DFT results

In3GaAlSb5 in R3m / PBEsol / lattice constant a 4.504 Å / lattice constant c 55.16 Å
ScInAlN3 in P3m1, (11-20) surface, 9.4 Å film / revPBE (remark: doubtful: it includes the strain energy of another functional's geometry) / surface energy 1.83 J/m2
YNbO4 in P2/c / PBEsol / theoretical band gap 3.39 eV; vs experiment: YNbO4 (C2/c): band gap 4.1 eV
C15b Laves phase MgCu4Sn, neutral tin-on-copper antisite, 24-atom cell / PBE+D3(BJ) / density of states within about 0.4 eV of the Fermi level 0.228 states/eV per atom